1. HfO4V [P-4m2, #115]: PBEsol formation energy -2.87 eV per atom
2. bismuth pentafluoride (BiF5) [I4/m, #87]: PBE+D3(BJ) lowest optical phonon at the zone centre (negative if imaginary) 96.76 cm⁻¹, mean electronic relative permittivity 2.679
3. Os2GaP [P21]: r2SCAN mean electron effective mass 1.42 electron masses
4. Ca4PI5 [I4/mmm]: PET-OMAD-S+D3(BJ) (machine-learned potential) (remark: without LO-TO splitting) highest zone-center phonon frequency 335 cm⁻¹
5. InTaN2O [C2/m]: PBEsol volume 12.1 Å³ per atom
6. HfS4Sn [Cmmm, #65], under 1 GPa: PET-MAD-S 1.6 (machine-learned potential) volume 22.5 Å³ per atom
7. CSi3 [R3m, #160], biaxially strained by +2.4% in the (0001) plane, cell otherwise fixed: PBEsol density of states within about 0.2 eV of the Fermi level 0.207 states/eV per atom, mean Fermi velocity 6.919 10⁵ m/s, mean in-plane stress, positive in tension 3.706 GPa
8. Ag5Sr2Zn5 [P6mm, #183], (0001)-plane biaxial strain: +1.5%: PBE strain normal to the (0001) plane -1.176 %